DFT results

1. freestanding (010)-oriented ZrO<sub>2</sub> thin film 6 cation layers thick, cut from the ferroelectric orthorhombic Pca2_1 phase, polar axis c, with 1 × (O added as a peroxide) on each face per 27 Å² cell: HSE06 on r2SCAN+rVV10 geometries (remark: not checked against measurements) specific surface energy (mean of both faces, relative to the crystal and free O2 at 0 K) 1.9 J m⁻², E − E<sub>ref</sub> (ref.: bulk monoclinic P21/c with isolated O<sub>2</sub> at 0 K) 592.1 meV per cation, total energy of the corresponding bulk phase relative to the bulk m-phase (P21/c) 62.7 meV per cation, energy of the peroxide-bearing film minus that of the bare film and the O<sub>2</sub> consumed, per added O 0.256 eV, abs. face-to-face vacuum-level offset 0.00 eV, Δ(E<sub>vac</sub> − E<sub>VBM</sub>) relative to the bare film (bulk VBM, mean of the two faces) 0.04 eV
2. freestanding Hf<sub>0.5</sub>Zr<sub>0.5</sub>O<sub>2</sub> membrane with (110) faces and 12 cation layers, derived from the tetragonal P42/nmc polymorph, indexed on a 3.6 × 3.6 × 5.2 Å cell, Hf and Zr in alternate planes, bare: r2SCAN on r2SCAN+rVV10 geometries (remark: not checked against measurements; it may have no barrier to the lower form; only metastable) specific surface energy (mean of both faces) 1.7 J m⁻², relative energy with the bulk monoclinic (P21/c) phase set to zero 342.4 meV per cation, abs. face-to-face vacuum-level offset 0.20 eV
3. freestanding HfO<sub>2</sub> membrane with (112) faces and 8 cation layers, derived from the tetragonal P42/nmc polymorph, indexed on a 3.6 × 3.6 × 5.2 Å cell, with 2 H2O taken up on each face per 36 Å² cell: r2SCAN on r2SCAN+rVV10 geometries (remark: the same calculation in r2SCAN+rVV10 missed its lab check; it may have no barrier to the lower form; only metastable) specific surface energy (mean of both faces, relative to the crystal and free H2O at 0 K) 0.2 J m⁻², adsorption energy per H<sub>2</sub>O relative to the bare film (negative if favorable) -1.807 eV